Simulation summary

TiCu5 (space group F-43m) by r²SCAN => ΔE$_f$ 0.0 eV per atom
Ba$_2$AlGa$_3$Se$_8$ (space group Pm) by PBEsol => ΔE$_f$ -1.1 eV per atom
NbVC (space group Pnma) by PBEsol => ΔE$_f$ -0.5 eV per atom
ZrTa$_5$Mo$_6$ (space group Immm) by r²SCAN => ΔE$_f$ -0.1 eV per atom
WMoS2Se2 (space group C2/m), sheet, 1 layer by r2SCAN+D3(BJ) => ΔE$_f$ -0.8 eV per atom
Cd$_3$PbSnSe$_2$Te$_3$ (space group C2) by PBEsol => ΔE$_f$ -0.3 eV per atom
Cd3Zn2Te5 (space group I-4m2) by r2SCAN+D3(BJ)-ATM (remark: doubtful: it includes the strain energy of another functional's geometry) => ΔE$_f$ -0.5 eV per atom
V2MoFe (space group Pmma) by PET-OMat-S (machine-learned potential) => ΔE$_f$ -0.1 eV per atom
Cd$_4$STe$_3$ (space group P$\bar{4}$3m) by HSE06 => ΔE$_f$ -0.6 eV per atom
RhNi$_4$Al$_5$ (space group P4/mmm) by r²SCAN => ΔE$_f$ -0.8 eV per atom
La3AuAg3 (space group Imm2) by HSE06 (remark: doubtful: it includes the strain energy of another functional's geometry) => ΔE$_f$ -0.4 eV per atom
RhCoRu2Ni2 (space group Cm) by r2SCAN+rVV10 (remark: doubtful: it includes the strain energy of another functional's geometry) => ΔE$_f$ 0.1 eV per atom